First-principles data

- amorphous gallium zinc oxide with an atomic Ga:Zn ratio of 2:1, Ga atom (bonded to 4 O at 1.81 to 1.90 Å) (the lower in coupling of 2 such), pristine, quenched model 8: HSE06 on r2SCAN geometries (remark: such values missed their lab check; a learned potential made the glass) ⁷¹Ga quadrupolar coupling constant C_Q -9.6 MHz
- amorphous Ga-Zn oxide (Ga:Zn = 1:1), Ga atom (bonded to 4 O; 2.93 Å from the defect) at an O vacancy (charge +2; the missing O was bonded to 1 Ga and 2 Zn; nearest metals Ga at 2.3 Å, Zn at 2.4 Å, Zn at 2.9 Å, Ga at 2.9 Å and Ga at 3.1 Å): LAK on r2SCAN geometries (remark: such values missed their lab check; a learned potential made the glass) ⁷¹Ga quadrupolar coupling constant C_Q 6.0 MHz
- amorphous indium gallium oxide with an atomic In:Ga ratio of 1:2, Ga atom (bonded to 4 O; to 5 O without the defect; 3.21 Å from the defect) at interstitial H (charge -1; as H on metal; nearest metals Ga at 1.7 Å, In at 1.9 Å, Ga at 3.1 Å, Ga at 3.2 Å and In at 3.2 Å): HSE06 on r2SCAN geometries (remark: such values missed their lab check; a learned potential made the glass; usually not the lowest form at this charge; includes a lasting rearrangement of the glass) ⁷¹Ga quadrupolar coupling constant C_Q -13.6 MHz
- amorphous indium gallium oxide with an atomic In:Ga ratio of 1:5, Ga atom (bonded to 5 O; 3.42 Å from the defect) at an O vacancy holding one H (charge -1; as H on metal; the missing O was bonded to 3 Ga; nearest metals Ga at 1.7 Å, Ga at 1.8 Å, Ga at 2.2 Å, In at 3.2 Å and Ga at 3.4 Å): DFT-r2SCAN (remark: such values missed their lab check; a learned potential made the glass; metals trap two of the electrons, and in HSE06 such forms are almost never as stable as charge +1) ⁷¹Ga quadrupolar coupling constant C_Q -18.4 MHz, quadrupolar asymmetry parameter ηQ 0.53
- Ga2O3 in the amorphous state, Ga atom (bonded to 4 O; 2.92 Å from the defect) at interstitial H (charge -1; as H on metal; nearest metals Ga at 1.5 Å, Ga at 2.2 Å, Ga at 2.7 Å, Ga at 2.8 Å and Ga at 2.9 Å): DFT-r2SCAN (remark: such values missed their lab check; a learned potential made the glass; usually not the lowest form at this charge) ⁷¹Ga quadrupolar coupling constant C_Q 38.4 MHz, quadrupolar asymmetry parameter ηQ 0.57
- amorphous mixed oxide of indium, gallium and zinc in the atomic proportions 1:3:2, Ga atom (bonded to 4 O; 3.88 Å from the defect) at interstitial H (charge +1; as a hydroxyl; nearest metals Ga at 2.3 Å, Ga at 2.4 Å, Zn at 2.5 Å, Zn at 2.9 Å and Ga at 3.1 Å): DFT-r2SCAN (remark: such values missed their lab check; a learned potential made the glass; includes a lasting rearrangement of the glass) ⁷¹Ga quadrupolar coupling constant C_Q 13.2 MHz, quadrupolar asymmetry parameter ηQ 0.46
- amorphous mixed oxide of indium, gallium and zinc in the atomic proportions 10:1:1, Ga atom (bonded to 4 O at 1.80 to 1.90 Å), pristine, quenched model 6: HSE06 on r2SCAN geometries (remark: such values missed their lab check; a learned potential made the glass; the sign means little, as η is near 1) ⁷¹Ga quadrupolar coupling constant C_Q 12.4 MHz
- amorphous gallium zinc oxide with an atomic Ga:Zn ratio of 5:1, Ga atom (neighbours O at 1.86, 1.95, 1.98 and 2.25 Å; H at 1.55 Å; nearest metal Ga at 3.02 Å; 1.55 Å from the defect) at an O vacancy holding one H (charge -1; as H on metal; the missing O was bonded to 3 Ga; nearest metals Ga at 1.9 Å, Ga at 2.0 Å, Ga at 2.5 Å, Ga at 2.9 Å and Zn at 3.0 Å): HSE06 on r2SCAN geometries (remark: such values missed their lab check; a learned potential made the glass; metals trap two of the electrons; includes a lasting rearrangement of the glass) ⁷¹Ga quadrupolar coupling constant C_Q -37.9 MHz, quadrupolar asymmetry parameter ηQ 0.51
- amorphous mixed oxide of indium, gallium and zinc in the atomic proportions 3:2:1, Ga atom (bonded to 4 O at 1.82 to 1.87 Å) (the higher in coupling of 2 such), pristine, quenched model 6: HSE06 on r2SCAN geometries (remark: such values missed their lab check; a learned potential made the glass) ⁷¹Ga quadrupolar coupling constant C_Q 20.4 MHz
- amorphous indium gallium oxide with an atomic In:Ga ratio of 2:1, Ga atom (bonded to 5 O; to 4 O without the defect; 3.77 Å from the defect) at interstitial H (charge -1; as H on metal; nearest metals Ga at 1.5 Å, In at 2.5 Å, Ga at 2.6 Å, Ga at 3.1 Å and In at 3.4 Å): LAK on r2SCAN geometries (remark: such values missed their lab check; a learned potential made the glass; usually not the lowest form at this charge; includes a lasting rearrangement of the glass) ⁷¹Ga quadrupolar coupling constant C_Q 18.8 MHz
- amorphous mixed oxide of indium, gallium and zinc in the atomic proportions 1:4:1, Ga atom (bonded to 4 O; 3.98 Å from the defect) at interstitial H (charge -1; as H on metal; nearest metals Zn at 1.6 Å, Ga at 1.8 Å, Ga at 2.4 Å, Ga at 2.8 Å and Ga at 2.9 Å): DFT-r2SCAN (remark: such values missed their lab check; a learned potential made the glass; usually not the lowest form at this charge; includes a lasting rearrangement of the glass) ⁷¹Ga quadrupolar coupling constant C_Q -6.8 MHz, quadrupolar asymmetry parameter ηQ 0.47
- low-density amorphous InGaZnO4 (5.53 g/cm³), Ga atom (bonded to 4 O; 3.16 Å from the defect) at interstitial H (charge +1; as a hydroxyl; nearest metals Zn at 2.4 Å, Ga at 2.7 Å, Zn at 2.8 Å, Ga at 2.8 Å and Zn at 2.9 Å): DFT-r2SCAN (remark: such values missed their lab check; a learned potential made the glass) ⁷¹Ga quadrupolar coupling constant C_Q 14.8 MHz, quadrupolar asymmetry parameter ηQ 0.43
- amorphous In-Ga-Zn oxide (In:Ga:Zn = 2:3:1), Ga atom (bonded to 4 O; 2.42 Å from the defect) at an O vacancy holding two H (charge 0; as two H on metals; the missing O was bonded to 1 In and 2 Ga; nearest metals Ga at 1.8 Å, In at 2.2 Å, Ga at 2.4 Å, Ga at 3.4 Å and Ga at 3.8 Å): HSE06 on r2SCAN geometries (remark: such values missed their lab check; a learned potential made the glass) ⁷¹Ga quadrupolar coupling constant C_Q 28.8 MHz
- amorphous mixed oxide of indium, gallium and zinc in the atomic proportions 1:2:1, Ga atom (bonded to 4 O; 2.55 Å from the defect) at interstitial H (charge -1; as H on metal; nearest metals In at 1.7 Å, Ga at 1.8 Å, Ga at 2.5 Å, Zn at 3.1 Å and Ga at 3.4 Å): LAK on r2SCAN geometries (remark: such values missed their lab check; a learned potential made the glass; usually not the lowest form at this charge; includes a lasting rearrangement of the glass) ⁷¹Ga quadrupolar coupling constant C_Q 19.1 MHz
- amorphous indium gallium oxide with an atomic In:Ga ratio of 1:1, Ga atom (neighbours O at 1.81, 1.82 and 1.87 Å; H at 1.67 Å; nearest metal Ga at 3.01 Å; 1.67 Å from the defect) at interstitial H (charge -1; as H on metal; nearest metals Ga at 1.7 Å, In at 1.8 Å, Ga at 2.7 Å, In at 3.1 Å and Ga at 3.3 Å): DFT-r2SCAN (remark: such values missed their lab check; a learned potential made the glass; usually not the lowest form at this charge; includes a lasting rearrangement of the glass) ⁷¹Ga quadrupolar coupling constant C_Q 29.7 MHz, quadrupolar asymmetry parameter ηQ 0.78
- amorphous gallium zinc oxide with an atomic Ga:Zn ratio of 1:5, Ga atom (bonded to 4 O; 2.64 Å from the defect) at interstitial H (charge +1; as a hydroxyl; nearest metals Zn at 2.4 Å, Ga at 2.5 Å, Zn at 2.6 Å, Ga at 2.6 Å and Zn at 2.8 Å): DFT-r2SCAN (remark: such values missed their lab check; a learned potential made the glass; the sign means little, as η is near 1) ⁷¹Ga quadrupolar coupling constant C_Q -4.5 MHz, quadrupolar asymmetry parameter ηQ 0.90